Calculated properties

We ran r2SCAN on Sc4Bi3Se [Cmmm] (Cmmm order) and found that its cell parameter a is 8.342 angstrom, its lattice constant b is 11.77 angstrom, its unit-cell parameter c is 4.158 angstrom, its density is 7.203 g/cm^3 and its average nearest-neighbor distance is 2.909 angstrom.
We ran PBEsol on Pb<sub>3</sub>Sn<sub>2</sub>HgSe<sub>6</sub> [C2/m, #12] and found that its cell parameter a is 18.48 angstrom, its lattice constant b is 4.233 angstrom, its unit-cell parameter c is 8.427 angstrom, its density is 7.944 g/cm^3, its average nearest-neighbor distance is 2.954 angstrom and its angle between the a and c axes of the conventional cell is 103.5 °.
When Ca<sub>2</sub>PdPt<sub>5</sub>Al<sub>4</sub> [Cmmm, #65] is calculated with PBEsol, the cell parameter a is 5.556 angstrom, the lattice constant b is 9.620 angstrom, the unit-cell parameter c is 7.820 angstrom, the density is 10.09 g/cm^3 and the average nearest-neighbor distance is 2.639 angstrom.
When RuCu<sub>3</sub>Al<sub>3</sub> [R3m, #160] (uniaxial strain ∥ [11-20]: -1%) is calculated with r2SCAN, the cell parameter a is 2.768 angstrom, the unit-cell parameter c is 42.56 angstrom, the density is 6.631 g/cm^3, the average nearest-neighbor distance is 2.556 angstrom, the min. Ru–1NN distance is 2.559 angstrom and the d<sub>max</sub> from Ru to its first coordination shell is 2.768 angstrom.
When Pb<sub>4</sub>MgS<sub>3</sub>Se<sub>2</sub> [I4mm, #107] is calculated with HSE06, the cell parameter a is 4.207 angstrom, the unit-cell parameter c is 29.71 angstrom, the density is 6.994 g/cm^3, the min. Pb–1NN distance is 2.802 angstrom and the d<sub>max</sub> from Pb to its first coordination shell is 3.392 angstrom.
When La<sub>5</sub>Ag<sub>4</sub>Cd [P4/mmm, #123] (+2% (001) biaxial strain) is calculated with r2SCAN, the cell parameter a is 3.901 angstrom, the unit-cell parameter c is 18.83 angstrom, the density is 7.174 g/cm^3, the average nearest-neighbor distance is 3.326 angstrom, the min. Ag–1NN distance is 3.310 angstrom and the d<sub>max</sub> from Ag to its first coordination shell is 3.341 angstrom.
We ran PBEsol on CaTaNbRu<sub>3</sub> [I4/mmm, #139] and found that its cell parameter a is 4.463 angstrom, its unit-cell parameter c is 20.24 angstrom, its density is 10.17 g/cm^3 and its average nearest-neighbor distance is 2.707 angstrom.
We ran r2SCAN on ordered InGaSn<sub>0.5</sub>Ge<sub>0.5</sub>Se<sub>3</sub> [Amm2, #38] (+1.5% (001) biaxial strain) and found that its cell parameter a is 5.779 angstrom, its lattice constant b is 5.772 angstrom, its unit-cell parameter c is 17.34 angstrom, its density is 5.939 g/cm^3, its average nearest-neighbor distance is 2.789 angstrom and its min. In–1NN distance is 2.878 angstrom.
When Li<sub>4</sub>TiV<sub>3</sub>O<sub>8</sub> [P-1, #2] is calculated with PBE+U, the cell parameter a is 5.946 angstrom, the lattice constant b is 5.962 angstrom and the unit-cell parameter c is 5.989 angstrom.
We ran r2SCAN on ordered Sr<sub>0.5</sub>Ca<sub>0.5</sub>Y<sub>2</sub>O<sub>4</sub> [F-43m, #216] and found that its cell parameter a is 9.701 angstrom, its density is 4.448 g/cm^3, its average nearest-neighbor distance is 2.292 angstrom, its min. Sr–1NN distance is 2.390 angstrom and its d<sub>max</sub> from Sr to its first coordination shell is 2.390 angstrom.
We ran r2SCAN on Al<sub>2</sub>B<sub>6</sub>N<sub>5</sub>P<sub>3</sub> [P3m1, #156] and found that its cell parameter a is 2.953 angstrom, its unit-cell parameter c is 19.71 angstrom, its density is 3.144 g/cm^3 and its average nearest-neighbor distance is 1.709 angstrom.
We ran HSE06+D3 on C4H16B5NO11 [P1] (+0.75% biaxial strain in the (001) plane) and found that its cell parameter a is 8.963 angstrom, its lattice constant b is 9.437 angstrom, its unit-cell parameter c is 9.634 angstrom, its density is 1.491 g/cm^3, its average nearest-neighbor distance is 1.150 angstrom and its min. B–1NN distance is 1.352 angstrom.
When Ti<sub>2</sub>MoRh [Fm-3m, #225] is calculated with r2SCAN, the cell parameter a is 6.219 angstrom, the density is 8.134 g/cm^3 and the average nearest-neighbor distance is 2.693 angstrom.
We ran r2SCAN on In4GaSb5 [R-3m] (at 2 GPa) and found that its cell parameter a is 4.225 angstrom, its unit-cell parameter c is 51.29 angstrom, its density is 7.148 g/cm^3, its average nearest-neighbor distance is 2.957 angstrom, its min. Sb–1NN distance is 2.866 angstrom and its d<sub>max</sub> from Sb to its first coordination shell is 3.031 angstrom.
We ran r2SCAN on Al<sub>7</sub>P<sub>6</sub>Sb [Cm, #8] (uniaxial strain ∥ [010]: +0.75%) and found that its cell parameter a is 13.04 angstrom, its lattice constant b is 3.968 angstrom, its unit-cell parameter c is 11.77 angstrom, its density is 2.719 g/cm^3, its average nearest-neighbor distance is 2.387 angstrom and its min. P–1NN distance is 2.355 angstrom.
When HfTi<sub>3</sub>CN<sub>2</sub> [P1, #1] (uniaxial strain ∥ [100]: -0.8%) is calculated with r2SCAN, the cell parameter a is 5.833 angstrom, the lattice constant b is 5.945 angstrom, the unit-cell parameter c is 6.101 angstrom, the density is 7.387 g/cm^3, the average nearest-neighbor distance is 2.096 angstrom and the min. C–1NN distance is 2.081 angstrom.
We ran r2SCAN on Hf3TiTa4Si4 [Amm2] (-2% uniaxial strain along [010]) and found that its cell parameter a is 5.386 angstrom, its lattice constant b is 5.276 angstrom, its unit-cell parameter c is 14.52 angstrom, its density is 11.43 g/cm^3, its average nearest-neighbor distance is 2.682 angstrom and its min. Hf–1NN distance is 2.696 angstrom.
We ran r2SCAN on TiVGe<sub>2</sub> [Pmm2, #25] (-3% (100) biaxial strain) and found that its cell parameter a is 3.100 angstrom, its lattice constant b is 3.978 angstrom, its unit-cell parameter c is 4.892 angstrom, its density is 6.717 g/cm^3, its average nearest-neighbor distance is 2.614 angstrom and its min. V–1NN distance is 2.604 angstrom.
When TiNb<sub>2</sub> [Cmcm, #63] is calculated with r2SCAN, the cell parameter a is 3.342 angstrom, the lattice constant b is 13.10 angstrom, the unit-cell parameter c is 4.840 angstrom, the density is 7.327 g/cm^3, the average nearest-neighbor distance is 2.712 angstrom and the min. Ti–1NN distance is 2.756 angstrom.
When C<sub>3</sub>BrN [P2<sub>1</sub>/m, #11] (at p = 3 GPa) is calculated with HSE06+D3, the cell parameter a is 4.885 angstrom, the lattice constant b is 5.767 angstrom, the unit-cell parameter c is 5.849 angstrom, the density is 2.652 g/cm^3, the average nearest-neighbor distance is 1.297 angstrom and the avg. 1NN shell distance (Br site) is 1.756 angstrom.
We ran r2SCAN on Ca<sub>4</sub>AgSnN<sub>2</sub> [Amm2, #38] (uniaxial strain ∥ [001]: -1.2%) and found that its cell parameter a is 4.977 angstrom, its lattice constant b is 3.554 angstrom, its unit-cell parameter c is 19.18 angstrom, its density is 4.061 g/cm^3, its average nearest-neighbor distance is 2.486 angstrom and its min. Ca–1NN distance is 2.375 angstrom.
We ran r²SCAN+D3(BJ) on TiSn3SSe7 [P3m1] (at 1 GPa) and found that its cell parameter a is 3.727 angstrom, its unit-cell parameter c is 24.00 angstrom, its density is 5.686 g/cm^3, its average nearest-neighbor distance is 2.642 angstrom, its min. Sn–1NN distance is 2.590 angstrom and its d<sub>max</sub> from Sn to its first coordination shell is 2.682 angstrom.
When CFN [Imm2, #44] (at p = 2 GPa) is calculated with r²SCAN+D3(BJ) (remark: doubtful), the cell parameter a is 3.465 angstrom and the lattice constant b is 4.529 angstrom.
We ran r2SCAN on Zr6MnSn2 [P-62m] and found that its cell parameter a is 7.998 angstrom, its unit-cell parameter c is 3.492 angstrom, its density is 7.208 g/cm^3, its average nearest-neighbor distance is 2.836 angstrom, its min. Zr–1NN distance is 2.601 angstrom and its d<sub>max</sub> from Zr to its first coordination shell is 3.492 angstrom.